Formula; Symmetry; Case; Method; Remark; ω_max(Γ) [1/cm]
Sn₂CuAgNi₄; #6; -; PET-OMat-S (machine-learned potential); without LO-TO splitting; 230
InSbSTe2; -; sheet, on the lattice of BiSbSTe2; DFT (PBE); without LO-TO splitting; 212
SnSSe; P2/m; +3% uniaxial strain along [001], other dimensions held; PBE+D3(BJ); without LO-TO splitting; 294
hexagonal La₂O₂S; -; -; DFT (PBE); without LO-TO splitting; 393
HgCaGeSb₂; #187; -; PET-OMAD-S (machine-learned potential); without LO-TO splitting; 230
AlGaInP₃; #156; -; DFT (PBEsol); without LO-TO splitting; 435
Na2GaAlO4; P-3m1; -; DFT (PBEsol); without LO-TO splitting; 706
ordered Mg₀.₅Zn₀.₅O; #115; -1.5% biaxial strain parallel to (001); DFT (PBE); without LO-TO splitting; 527
ordered ZnTe₀.₅S₀.₅; #123; -; DFT (LDA); without LO-TO splitting; 197
NaCl-type LuS; -; -; DFT (PBEsol); without LO-TO splitting; 293
YHF2; P4/mmm; -; DFT (PBE); without LO-TO splitting; 1315
Al₉ZnMnMo; #187; -; MACE-MPA-0 (machine-learned potential); without LO-TO splitting; 302